Calculated properties

SmAgS$_{2}$ (samarium silver sulfide) (#96)
functional: r2SCAN
elastic constant (C11): 106 GPa
elastic constant (C12): 76.3 GPa
elastic constant (C13): 29.4 GPa
elastic constant (C33): 50.8 GPa
elastic constant (C44): 15.7 GPa
elastic constant (C66): 46.9 GPa

NbSe$_{2}$ (niobium selenide) (#194)
functional: r2SCAN+rVV10
elastic constant (C11): 143 GPa
elastic constant (C12): 41.5 GPa
elastic constant (C13): 13.4 GPa
elastic constant (C33): 45.9 GPa
elastic constant (C44): 15.4 GPa

AgBi$_{3}$Te$_{5}$ (silver bismuth telluride) (#12)
functional: r2SCAN+rVV10
elastic constant (C46): -1.2 GPa

SrZrZn4 (P6/mmm)
functional: r2SCAN
elastic constant (C11): 158 GPa
elastic constant (C12): 41.4 GPa
elastic constant (C13): 23.7 GPa
elastic constant (C33): 107 GPa
elastic constant (C44): 25.9 GPa

Cr$_{3}$AlFeMgO$_{8}$ (#1)
functional: r2SCAN+U
elastic constant (C44): 105 GPa
elastic constant (C55): 109 GPa
elastic constant (C66): 47.3 GPa
elastic constant (C14): -1.8 GPa
elastic constant (C15): -1.9 GPa
elastic constant (C16): 1.7 GPa

Ba$_{3}$Sr$_{3}$Ca$_{2}$ intermetallic (#71)
functional: r2SCAN
elastic constant (C44): 9.9 GPa
elastic constant (C55): 10.9 GPa
elastic constant (C66): 9.9 GPa

RuCu$_{3}$Al$_{4}$ intermetallic (#123)
functional: r2SCAN
elastic constant (C11): 275 GPa
elastic constant (C12): 51.9 GPa
elastic constant (C13): 139 GPa
elastic constant (C33): 193 GPa
elastic constant (C44): 116 GPa
elastic constant (C66): 25.3 GPa

C$_{7}$H$_{14}$O$_{6}$ (#5)
functional: r2SCAN+rVV10
elastic constant (C44): 4.9 GPa
elastic constant (C55): 11.1 GPa
elastic constant (C66): 9.1 GPa
elastic constant (C15): -0.3 GPa
elastic constant (C25): 4.0 GPa
elastic constant (C35): -2.0 GPa

Ca$_{3}$Ag$_{2}$Au$_{2}$ intermetallic (#65)
functional: r2SCAN
elastic constant (C44): 6.7 GPa
elastic constant (C55): 33.8 GPa
elastic constant (C66): 5.0 GPa

La$_{4}$Ga$_{3}$Al intermetallic (#25)
functional: r2SCAN
elastic constant (C44): 17.7 GPa
elastic constant (C55): 6.3 GPa
elastic constant (C66): 50.4 GPa

NiSe$_{3}$O$_{9}$ (#9)
functional: r2SCAN+U
elastic constant (C46): -2.2 GPa

ScHfCu$_{2}$Al$_{4}$ intermetallic (#38)
functional: r2SCAN
elastic constant (C44): 66.0 GPa
elastic constant (C55): 42.2 GPa
elastic constant (C66): 107 GPa